DFT results

SrFe2O2S2 (P-3m1) by DFT-r2SCAN => enthalpy of formation -1.55 eV/atom
Ba$_{2}$CuO$_{2}$Cl (R$\bar{3}$m, No. 166) by DFT-HSE06 => calculated minimum direct band gap 3.89 eV
tetragonal MnV$_{2}$O$_{4}$ (I4$_{1}$/a, No. 88) by PBEsol+U => total (electronic + ionic) dielectric constant 13.4
CdNi(CN)$_{2}$ (P31m, No. 157) by DFT-r2SCAN => volume 13.8 A^3/atom
TlCu2PtO4 (I4/mmm) by r2SCAN+rVV10 => maximum magnetic moment on an individual atom 0.49 μ_B, magnetization 0.00 T, magnitude of the spin polarisation P at the Fermi energy 0.0 %, energy by which FM order is favored over the best competing order -61 meV per magnetic atom
Li4SiS4 (C2/c) by DFT-r2SCAN => volume 17.1 A^3/atom
double perovskite LiLa$_{2}$MoO$_{6}$ by DFT-r2SCAN => D$_{calc}$ 6.32 g cm⁻³, formation energy ΔE$_{cp}$ relative to the most competing phases 19 meV atom⁻¹, cohesive energy per atom 6.22 eV/atom
RbTl$_{2}$VO$_{4}$ (Imm2, No. 44) by r2SCAN+rVV10 => magnetic moment per atom 0.00 Bohr magnetons per atom
RbInGa$_{2}$ (Imm2, No. 44) by DFT-r2SCAN => enthalpy of formation -0.22 eV/atom
Ti₂ZnB₂ (Cmmm, no. 65) by DFT-r2SCAN => formation energy ΔE$_{cp}$ relative to the most competing phases 8 meV atom⁻¹
MnW$_{2}$O$_{6}$ (P4$_{2}$/mnm, No. 136) by r2SCAN+U => enthalpy of formation -2.07 eV/atom
MgTcH$_{8}$ (P$\bar{1}$, No. 2) by DFT-r2SCAN => magnetic moment per atom 0.00 Bohr magnetons per atom